Q: What does transition-state theory on r2SCAN+rVV10 give for the reaction Si-O + HF → Si-F + H-O of one molecule with one Si-O bond in amorphous SiO2 with one OH group to six Si (modelled as Si36O75H6) (at one 1.64 Å bond picked for a low transition state, with the attacked Si bonded to 4 O, and the leaving O to 2 Si at an angle of 120° to the bond) (remark: not checked against measurements; the glass is a bond-switching model; no tunnelling or back reaction)?
A: The log10(A/s⁻¹) at 25 °C (ZPE term included in A) is 13.3, the log10 of the rate constant in s⁻¹ from the pre-reaction complex at 400 °C is 5.0, the log10(A/s⁻¹) at 400 °C (ZPE term included in A) is 12.7, the log10 of the rate constant in s⁻¹ from the pre-reaction complex at 900 °C is 8.1 and the log10(A/s⁻¹) at 900 °C (ZPE term included in A) is 12.5.

Task: estimate the transition-state theory on r2SCAN+rVV10 result for the reaction Si-C + H2O → Si-OH + H-C of one molecule with one Si-C bond in hydrogenated amorphous silicon carbide (SiC:H) with 42% H (modelled as Si40C44H60) (at one 1.9 Å bond picked for a low transition state, with the attacked Si bonded to 4 C, and the leaving C to 4 Si at angles of 86°, 121° and 122° to the bond) (remark: not checked against measurements; the glass is a bond-switching model; no tunnelling or back reaction).
Answer: log10(A/s⁻¹) at 900 °C (ZPE term included in A) 12.4

Task: estimate the transition-state theory on r2SCAN+rVV10 result for the reaction Si-O + HF → Si-F + H-O of one molecule with one Si-O bond in organosilica glass (SiCOH) with Si:CH3 = 3:1 (model composition Si$_{30}$C$_{10}$O$_{55}$H$_{30}$) (one bond chosen as representative, 1.62 Å long, coordination 4 O at the attacked Si and 2 Si at the leaving O, angle at that O 132°) (remark: not checked against measurements; the glass is a bond-switching model; the highest of 2 saddles; no tunnelling or back reaction).
Answer: log10(A/s⁻¹) at 25 °C (ZPE term included in A) 12.5, log10 of the rate constant in s⁻¹ from the pre-reaction complex at 400 °C 1.0, log10(r/s⁻¹) for the per-bond rate r at 400 °C and an equilibrium gas pressure of 1 bar -2.2, log10(A/s⁻¹) at 400 °C (ZPE term included in A) 11.9, log10 of the rate constant in s⁻¹ from the pre-reaction complex at 900 °C 5.4 and log10(r/s⁻¹) for the per-bond rate r at 900 °C and an equilibrium gas pressure of 1 bar 1.0

Q: What does transition-state theory on r2SCAN+rVV10 give for the reaction C=C + HF → C(F)-CH of one molecule with one C=C bond in amorphous C$_{96}$H$_{54}$ (a-C:H, [H] = 36 at.%) (at one 1.35 Å bond picked as typical, with the attacked C bonded to 3 C, and the double bond's other C to 1 H and 2 C at angles of 120° and 124° to the bond) (remark: not checked against measurements; the glass is a bond-switching model; no tunnelling or back reaction)?
A: The log10(A/s⁻¹) at 900 °C (ZPE term included in A) is 12.0.

Q: What does transition-state theory on r2SCAN+rVV10 give for the reaction P-O + H2 → P-H + H-O of one molecule with one P-O bond in phosphosilicate glass with one P to eight Si (modelled as Si32P4O74) (at one 1.58 Å bond picked for a low transition state, with the attacked P bonded to 4 O, and the leaving O to 1 P and 1 Si at an angle of 143° to the bond) (remark: not checked against measurements; the glass is a bond-switching model; the highest of 2 saddles; the H passes by way of another atom; a higher saddle may lie on the way; no tunnelling or back reaction)?
A: The log10(A/s⁻¹) at 900 °C (ZPE term included in A) is 11.3.

Q: What does transition-state theory on r2SCAN+rVV10 give for the reaction Si-O + NH3 → Si-NH2 + H-O of one molecule with one Si-O bond in borophosphosilicate glass with a 3:2:14 molar ratio of boron to phosphorus to silicon (model composition Si$_{28}$B$_6$P$_4$O$_{75}$) (attack at Si 4-fold coordinated by O, leaving O linked to 1 P and 1 Si with a 137° bond angle, one 1.65 Å bond chosen for low product energy) (remark: not checked against measurements; the glass is a bond-switching model; rough, as the saddle's unstable mode wasn't resolved; no tunnelling or back reaction)?
A: The log10(A/s⁻¹) at 25 °C (ZPE term included in A) is 13.3, the log10 of the rate constant in s⁻¹ from the pre-reaction complex at 400 °C is 6.1, the log10(r/s⁻¹) for the per-bond rate r at 400 °C and an equilibrium gas pressure of 1 bar is -1.0, the log10(A/s⁻¹) at 400 °C (ZPE term included in A) is 13.0, the log10 of the rate constant in s⁻¹ from the pre-reaction complex at 900 °C is 8.9 and the log10(r/s⁻¹) for the per-bond rate r at 900 °C and an equilibrium gas pressure of 1 bar is 1.4.

Task: estimate the transition-state theory on r2SCAN+rVV10 result for the reaction Si-N + NH3 → Si-NH2 + H-N of one molecule with one Si-N bond in Si$_{52}$N$_{56}$H$_{16}$ supercell representing Si-rich amorphous SiN:H with 13 at% H (at one 1.83 Å bond picked for a low product, with the attacked Si bonded to 3 N and 1 Si, and the leaving N to 3 Si at angles of 114° and 125° to the bond) (remark: not checked against measurements; the glass is a bond-switching model; no tunnelling or back reaction).
Answer: log10(A/s⁻¹) at 25 °C (ZPE term included in A) 14.2, log10 of the rate constant in s⁻¹ from the pre-reaction complex at 400 °C 4.3, log10(r/s⁻¹) for the per-bond rate r at 400 °C and an equilibrium gas pressure of 1 bar -0.8, log10(A/s⁻¹) at 400 °C (ZPE term included in A) 13.4, log10 of the rate constant in s⁻¹ from the pre-reaction complex at 900 °C 7.9 and log10(r/s⁻¹) for the per-bond rate r at 900 °C and an equilibrium gas pressure of 1 bar 1.5

Q: What does transition-state theory on r2SCAN+rVV10 give for the reaction Si-O + HBr → Si-Br + H-O of one molecule with one Si-O bond in amorphous carbon-doped silicon oxide (SiCOH) with a methyl/Si molar ratio of unity (represented by Si$_{22}$C$_{22}$O$_{33}$H$_{66}$) (attack at the Si of one SiO3C1 unit, 1.63 Å bond taken as typical, leaving O shared by 2 Si with a bridging angle of 133°) (remark: not checked against measurements; the glass is a bond-switching model; rough, as the saddle's unstable mode wasn't resolved; no tunnelling or back reaction)?
A: The log10(A/s⁻¹) at 25 °C (ZPE term included in A) is 10.5, the log10 of the rate constant in s⁻¹ from the pre-reaction complex at 400 °C is 2.3, the log10(r/s⁻¹) for the per-bond rate r at 400 °C and an equilibrium gas pressure of 1 bar is -5.1, the log10(A/s⁻¹) at 400 °C (ZPE term included in A) is 11.1, the log10 of the rate constant in s⁻¹ from the pre-reaction complex at 900 °C is 6.2 and the log10(r/s⁻¹) for the per-bond rate r at 900 °C and an equilibrium gas pressure of 1 bar is -0.8.